Calculated properties

## atomic Al adsorbed on Al/Co-terminated CoAl(110) precovered with 7.7 Al(CH3) per nm², supercell area of 0.91 nm²
rev-vdW-DF2 results
shortest bond from adsorbate Al to surface Co: 2.46 Å
shortest bond from adsorbate Al to surface Al: 2.53 Å